Calculated properties

Task: estimate the r²SCANh result for LaCrO4 (space group P21/c).
Answer: r²SCANh bandgap E$_{g}$ 1.53 eV and E$_{g}$,dir − E$_{g}$ (r2SCANh) 0.08 eV

Task: estimate the r²SCANh result for monoclinic CrLi$_{2}$I$_{4}$ (space group No. 12).
Answer: r²SCANh bandgap E$_{g}$ 1.76 eV and E$_{g}$,dir − E$_{g}$ (r2SCANh) 0.14 eV